First-principles data

orthorhombic ZrGeTe3Se (space group #31)
functional: r2SCAN+rVV10
crystal density: 5.64 g/cm³
decomposition energy (negative if stable): 23 meV/atom
E_coh: 4.06 eV/atom

cubic calcium zinc hydride (Ca2ZnH6) (space group #225), gap: own, wavelength: 589, thickness: 500
functional: r²SCAN
theoretical Kane energy EP of the lowest direct interband transition: 0.00 eV

tetragonal silver zinc gallium telluride (AgZn2GaTe4) (space group #111)
functional: r2SCAN+rVV10
DOS effective mass of electrons mde: 0.19 m_e
lightest principal electron mass: 0.19 m_e
heaviest principal electron mass: 0.20 m_e
splitting between the lowest and next conduction bands at the conduction band minimum: 1.21 eV
hole density-of-states effective mass: 0.55 m_e
effective hole mass mh* along the direction of smallest mass: 0.40 m_e

LiBiSe2 (space group Fd-3m)
functional: r²SCAN
mean atomic volume: 24.4 Å³ per atom